Simulation summary

Calculations on AgNi3AuSn in R3m with PET-OMat-S (machine-learned potential) (remark: doubtful: the cell and its end members may not have kept one structure) yield an energy of mixing from AgNi4Sn and AgAu4Sn in the F-43m structure of 37.48 meV/atom.

Calculations on AgNi2Au2Sn in Imm2 with PBEsol (remark: doubtful: the cell and its end members may not have kept one structure) yield an energy of mixing from AgNi4Sn and AgAu4Sn in the F-43m structure of 34.96 meV/atom.